Computed values

Calculations on MnAgZnIn in P4mm (-2.25% [110] uniaxial strain) with HSE06 (remark: doubtful: it relaxed to a cell whose proportions differ from the given one's by over 8%) yield a lowest optical phonon at the zone centre (negative if imaginary) of 64.93 cm⁻¹.
Calculations on Ba2Cu3S5 in Cmmm with MACE-MPA-0 (machine-learned potential) yield a volume of 24.4 Å³/atom.